First-principles data

LaMgAu4Al2 in R-3m
functional: r2SCAN
C11: 165 GPa
C12: 80.3 GPa
C13: 73.7 GPa
C33: 117 GPa
C44: 40.4 GPa
C14: -16.0 GPa